Simulation summary

When PtCoAl2 [#225] is calculated with LDA, the lowest optical phonon frequency at Γ (imaginary shown as negative) is 153.9 cm^-1. We ran PBEsol on ordered Mg0.5Zn0.5O [#164] (uniaxial strain ε = -1.2% along [11-20]) and found that its lowest optical phonon frequency at Γ (imaginary shown as negative) is 79.69 cm^-1. When GeSi2O6 [C2] is calculated with rigid-ion Morse (force field), the lowest optical phonon frequency at Γ (imaginary shown as negative) is 138.1 cm^-1. When InGaO3 [R32] is calculated with PBE, the lowest optical phonon frequency at Γ (imaginary shown as negative) is 123.4 cm^-1, the ε∞ (isotropic average) is 4.925 and the long-wavelength index of refraction (isotropic average) is 2.219. When ordered Sn0.5Si0.5O2 [#5] is calculated with SevenNet-l3i5 (machine-learned potential), the lowest optical phonon frequency at Γ (imaginary shown as negative) is 38.11 cm^-1. When Ga3Al3As5P [P3m1] is calculated with PET-OMat-S (machine-learned potential), the lowest optical phonon frequency at Γ (imaginary shown as negative) is 41.50 cm^-1. When Fe2PtNi9 [#123] is calculated with MACE-MPA-0 (machine-learned potential), the lowest optical phonon frequency at Γ (imaginary shown as negative) is 91.30 cm^-1. We ran MACE-MPA-0 (machine-learned potential) on Si5C3Ge2 [#160] and found that its lowest optical phonon frequency at Γ (imaginary shown as negative) is 57.21 cm^-1. We ran GFN1-xTB (tight binding) on rhombohedral graphite (C) (+2% (0001) biaxial strain, out-of-plane dimension fixed) and found that its lowest optical phonon frequency at Γ (imaginary shown as negative) is 782.7 cm^-1. When NaTiO2 [R-3m] (on the lattice of NaScO2) is calculated with MACE-MPA-0 (machine-learned potential), the lowest optical phonon frequency at Γ (imaginary shown as negative) is 131.5 cm^-1. When ordered Sc0.5In0.5N [#123] (uniaxial strain ε = -0.5% along [110]) is calculated with LDA, the lowest optical phonon frequency at Γ (imaginary shown as negative) is 148.0 cm^-1. When Ga2AlNAs2 [#156] is calculated with PBEsol, the lowest optical phonon frequency at Γ (imaginary shown as negative) is 52.93 cm^-1. We ran PBE on SnO2 [C2221] and found that its lowest optical phonon frequency at Γ (imaginary shown as negative) is -65.42 cm^-1. We ran PBEsol on ilmenite-type LiAsO3 [R-3] and found that its lowest optical phonon frequency at Γ (imaginary shown as negative) is 197.1 cm^-1, its ε∞ (isotropic average) is 3.605, its long-wavelength index of refraction (isotropic average) is 1.899 and its ne − no is -0.228. When Li2Pb [#227] (constrained to the Ga2Pb lattice) is calculated with PBE, the lowest optical phonon frequency at Γ (imaginary shown as negative) is -89.76 cm^-1. We ran PBE on 3C-SiC [F-43m] (+2% biaxial strain in the (001) plane) and found that its lowest optical phonon frequency at Γ (imaginary shown as negative) is 751.1 cm^-1.